VH4O2ICl [Cm] was studied in AM05 (remark: not the ground state; doubtful: the cell and its end members may not have kept one structure), where its mixing energy relative to VH4O2Cl2 and VH4O2I2 in the C2/m structure equals 23.21 meV/atom.